DFT results

Ru(0001), with a quarter layer of O in hcp hollows (2×2), intact adsorbed TaCl5, coverage 0.99 per nm²
functional: r2SCAN on r2SCAN+rVV10 geometries
work function with the adsorbate present: 5.73 eV